According to rev-vdW-DF2, the reaction CH3CH2CH3* → CH3CH2CH2* + H* on Si-terminated C54-TiSi2(111) (remark: not checked against measurements) has a ΔE of reaction with adsorbates at infinite separation of 0.12 eV.